{"formula": "orthorhombic Cu2Ag3Sn", "sg": "Amm2", "case": "at 1.5 gigapascals", "xc": "LDA", "density of states within about 0.2 eV of the Fermi level [states/eV per atom]": 0.270}